First-principles data

DFT-PBEsol predicts that SrZn2Al5 (1 0 0) (Immm) (film thickness 10.4 Å) has a density of states N(E) averaged over approximately EF ± 0.2 eV of 0.330 states/eV per atom.
PET-OMat-S (machine-learned potential) gives Mn2Rh6B (Fm-3m) a heat of formation of -0.15 eV/atom.
DFT (r2SCAN) predicts that ordered CoSi0.75Ge0.25 (Cm) has a volume of 11.9 A^3/atom.
DFT-PBEsol predicts that YScIr (0 0 1) (Pnma) (film thickness 12.8 Å) has a calculated energy gap of 0.00 eV.
MS-PBEl predicts that ZrTaCSn (P-3m1) has a density of states N(E) averaged over approximately EF ± 0.4 eV of 0.386 states/eV per atom.
hybrid DFT (HSE06) gives CsSnSe3 (P-1) a calculated energy gap of 2.09 eV.
DFT (r2SCAN) predicts that a neutral Cl-on-N antisite in Sr2N2Cl (C2/c) (30-atom cell) has an average outward displacement of the defect's nearest neighbors of 0.034 Å and a maximum displacement of a host atom from its unrelaxed position of 0.467 Å.
MS1 gives TiCrN (P4/nmm) (remark: doubtful: it includes the strain energy of another functional's geometry) a heat of formation of -1.07 eV/atom.